{"compound": "β-gallium sesquioxide", "space_group": "C2/m", "system": "substitutional carbon on the oxygen site, charge -1, spin 1/2, on the O site with 3 Ga at a mean 1.87 Å, about Cs symmetry, nucleus: Ga with 4 O at 1.84 to 1.85 Å, 3.36 Å from the atom with the most spin, mean of 2 alike", "method": "DD-PBE0 on HSE06 geometries", "N↑ − N↓ in the atom's Voronoi cell [electrons]": 0.000}
{"compound": "HfO2", "space_group": "Pca21", "system": "W on Hf's site, charge +1, spin 1/2, about C1 symmetry, nucleus: Hf with 7 O at 2.03 to 2.26 Å, 3.47 Å from the atom with the most spin", "method": "r²SCAN on HSE06 geometries", "remark": "the electron may be partly the host's own", "N↑ − N↓ in the atom's Voronoi cell [electrons]": 0.003}
{"compound": "4H-carborundum", "space_group": "P63mc", "system": "scandium-arsenic pair (Sc_{Si}–As_{Si}), 4H polytype, charge +1, spin 1/2, on the hexagonal site of Si and the quasi-cubic site of Si, about Cs symmetry, nucleus: Sc with 5 C at 2.09 to 2.89 Å, part of the defect, 2.16 Å from the atom with the most spin", "method": "r²SCAN on HSE06 geometries", "N↑ − N↓ in the atom's Voronoi cell [electrons]": 0.101}
{"compound": "monoclinic zirconium(IV) oxide", "system": "vacancy-niobium pair (V_{O}–Nb_{Zr}), charge 0, spin 1/2, on the O site with 4 Zr at a mean 2.21 Å, about C1 symmetry, nucleus: Zr with 6 O at 2.03 to 2.31 Å, 3.35 Å from the atom with the most spin", "method": "r²SCAN on HSE06 geometries", "N↑ − N↓ in the atom's Voronoi cell [electrons]": 0.004}
{"compound": "cubic carbon", "space_group": "Fd-3m", "system": "substitutional cadmium atom, charge 0, spin 1, about C3v symmetry, nucleus: C with 4 C at 1.52 to 1.54 Å, 3.68 Å from the atom with the most spin, mean of 6 alike", "method": "r²SCAN on HSE06 geometries", "N↑ − N↓ in the atom's Voronoi cell [electrons]": 0.010}
{"compound": "zinc blende gallium monophosphide", "space_group": "F-43m", "system": "vacancy-sulfur pair (V_{Ga}–S_{P}), charge -1, spin 1/2, about Cs symmetry, nucleus: P with 4 Ga at 2.36 to 2.38 Å, 3.97 Å from the atom with the most spin, mean of 2 alike", "method": "PBEsol on HSE06 geometries", "N↑ − N↓ in the atom's Voronoi cell [electrons]": 0.023}
{"compound": "hafnium zirconate", "space_group": "Pc", "system": "titanium-fluorine pair (Ti_{Hf}–F_{O}), polar orthorhombic phase, Hf and Zr in alternate (001) planes, charge +2, spin 1/2, on the O site with 1 Hf and 2 Zr at a mean 2.11 Å, about C1 symmetry, nucleus: F with 2 Zr at 2.11 to 2.24 Å and 1 Ti at 2.44 Å, part of the defect, 2.75 Å from the atom with the most spin", "method": "r²SCAN on HSE06 geometries", "N↑ − N↓ in the atom's Voronoi cell [electrons]": -0.002}
{"compound": "diamond cubic elemental silicon", "system": "zinc-bismuth pair (Zn_{Si}–Bi_{Si}), charge 0, spin 1/2, about Cs symmetry, nucleus: Bi with 3 Si at 2.61 to 2.63 Å and 1 Zn at 2.66 Å, part of the defect, 3.82 Å from the atom with the most spin", "method": "r²SCAN on HSE06 geometries", "remark": "probably depends on the cell's size", "N↑ − N↓ in the atom's Voronoi cell [electrons]": 0.007}
{"compound": "anatase TiO2", "space_group": "I41/amd", "system": "Sc on Ti's site, charge 0, spin 1/2, about C2v symmetry, nucleus: Sc with 6 O at 2.03 to 2.24 Å, part of the defect, 2.24 Å from the atom with the most spin", "method": "PBEsol on HSE06 geometries", "remark": "a lower, rearranged state exists", "N↑ − N↓ in the atom's Voronoi cell [electrons]": -0.003}
{"compound": "cubic boron nitride", "space_group": "F-43m", "system": "substitutional copper on the boron site, charge -1, spin 1/2, about Cs symmetry, nucleus: Cu with 4 N at 1.81 to 1.82 Å, part of the defect and with the most spin", "method": "DD-PBE0 on HSE06 geometries", "N↑ − N↓ in the atom's Voronoi cell [electrons]": 0.599}
{"compound": "wurtzite ZnO", "space_group": "P63mc", "system": "Cu on Zn's site next to Li on Zn's site, charge 0, spin 1, about Cs symmetry, nucleus: Cu with 4 O at 1.85 to 1.92 Å, part of the defect and with the most spin", "method": "r²SCAN on HSE06 geometries", "N↑ − N↓ in the atom's Voronoi cell [electrons]": 0.902}
{"compound": "diamond-cubic germanium", "space_group": "Fd-3m", "system": "substitutional copper atom, at the measured lattice, charge -2, spin 1/2, about Cs symmetry, nucleus: Ge with 4 Ge at 2.45 Å, 4.09 Å from the atom with the most spin, mean of 3 alike", "method": "r²SCAN on HSE06 geometries", "remark": "probably depends on the cell's size; sensitive to the k-mesh", "N↑ − N↓ in the atom's Voronoi cell [electrons]": 0.019}
{"compound": "α-aluminum(III) oxide", "system": "hydrogen-hafnium pair (H_{i}–Hf_{Al}), charge +1, spin 1/2, about C1 symmetry, nucleus: Hf with 1 H at 1.92 Å and 6 O at 1.99 to 2.11 Å, part of the defect, 1.92 Å from the atom with the most spin", "method": "DD-PBE0 on HSE06 geometries", "remark": "this charge is never the stable one", "N↑ − N↓ in the atom's Voronoi cell [electrons]": 0.074}
{"compound": "zinc-blende SiGe", "space_group": "F-43m", "system": "P on Ge's site next to P on Si's site, an ordered alloy, charge +1, spin 1/2, about C3v symmetry, nucleus: Si with 4 Ge at 2.39 to 2.40 Å, 3.87 Å from the atom with the most spin, mean of 3 alike", "method": "DFT-HSE06", "N↑ − N↓ in the atom's Voronoi cell [electrons]": 0.019, "s-projected spin magnetization within the atom's PAW sphere [electrons]": 0.002, "p-projected spin magnetization within the atom's PAW sphere [electrons]": 0.004, "d-projected spin magnetization within the atom's PAW sphere [electrons]": 0.001}
{"compound": "orthorhombic disilicon dinitride oxide", "space_group": "Cmc21", "system": "substitutional cobalt on the silicon site, charge +1, spin 3, about C1 symmetry, nucleus: Si with 1 O at 1.61 Å and 3 N at 1.71 to 1.76 Å, 3.22 Å from the atom with the most spin, mean of 2 alike", "method": "DFT-HSE06", "N↑ − N↓ in the atom's Voronoi cell [electrons]": 0.006, "s-projected spin magnetization within the atom's PAW sphere [electrons]": -0.003, "p-projected spin magnetization within the atom's PAW sphere [electrons]": -0.005, "d-projected spin magnetization within the atom's PAW sphere [electrons]": 0.005}
{"compound": "ZB indium monophosphide", "system": "vacancy-selenium pair (V_{In}–Se_{P}), charge -1, spin 1/2, about Cs symmetry, nucleus: P with 4 In at 2.56 to 2.57 Å, 4.05 Å from the atom with the most spin", "method": "DFT-HSE06", "N↑ − N↓ in the atom's Voronoi cell [electrons]": 0.038, "s-projected spin magnetization within the atom's PAW sphere [electrons]": 0.002, "p-projected spin magnetization within the atom's PAW sphere [electrons]": 0.022}
{"compound": "rutile SnO2", "space_group": "P42/mnm", "system": "Ru on Sn's site, charge 0, spin 1, about D2h symmetry, nucleus: Ru with 6 O at 1.98 to 2.01 Å, part of the defect and with the most spin", "method": "DD-PBE0 on HSE06 geometries", "N↑ − N↓ in the atom's Voronoi cell [electrons]": 1.562}
{"compound": "hafnon (hafnium(IV) silicate)", "system": "phosphorus-fluorine pair (P_{Si}–F_{O}), charge -1, spin 1/2, about C1 symmetry, nucleus: Hf with 8 O at 2.04 to 2.29 Å, 3.46 Å from the atom with the most spin", "method": "DFT-HSE06", "remark": "this charge is never the stable one", "N↑ − N↓ in the atom's Voronoi cell [electrons]": 0.004, "d-projected spin magnetization within the atom's PAW sphere [electrons]": 0.004}
{"compound": "cubic Y2O3", "space_group": "Ia-3", "system": "Al on Y's site next to interstitial O, charge +1, spin 1/2, on the Y site with 6 O at a mean 2.28 Å, about C1 symmetry, nucleus: Y with 6 O at 2.22 to 2.36 Å, 2.32 Å from the atom with the most spin", "method": "PBEsol on HSE06 geometries", "remark": "this charge is never the stable one", "N↑ − N↓ in the atom's Voronoi cell [electrons]": -0.006}
{"compound": "zinc blende gallium monoarsenide", "space_group": "F-43m", "system": "sulfur-oxygen pair (S_{As}–O_{As}), charge +1, spin 1/2, about Cs symmetry, nucleus: Ga with 4 As at 2.45 Å, 4.08 Å from the atom with the most spin, mean of 2 alike", "method": "PBEsol on HSE06 geometries", "remark": "this charge is never the stable one", "N↑ − N↓ in the atom's Voronoi cell [electrons]": 0.025}
{"compound": "wurtzite aluminium nitride", "space_group": "P63mc", "system": "zirconium-sulfur pair (Zr_{Al}–S_{N}), charge -1, spin 1/2, about C1 symmetry, nucleus: Zr with 4 N at 2.13 to 2.50 Å and 1 S at 2.42 Å, part of the defect and with the most spin", "method": "PBEsol on HSE06 geometries", "remark": "the ground state is unsure", "N↑ − N↓ in the atom's Voronoi cell [electrons]": 0.431}
{"compound": "hexagonal La2O3", "space_group": "P-3m1", "system": "N on O's site next to a vacancy of La, charge -3, spin 1/2, on the O site with 6 La at a mean 2.73 Å, about C1 symmetry, nucleus: La with 6 O at 2.37 to 2.78 Å and 1 N at 2.42 Å, 2.42 Å from the atom with the most spin", "method": "PBEsol on HSE06 geometries", "N↑ − N↓ in the atom's Voronoi cell [electrons]": 0.064}
{"compound": "wurtzite GaN", "space_group": "P63mc", "system": "Fe on Ga's site next to interstitial N, charge +1, spin 5/2, about C1 symmetry, nucleus: Fe with 5 N at 1.90 to 2.03 Å, part of the defect and with the most spin", "method": "PBEsol on HSE06 geometries", "remark": "a state with opposed spins is lower; not HSE06's ground state", "N↑ − N↓ in the atom's Voronoi cell [electrons]": 3.233}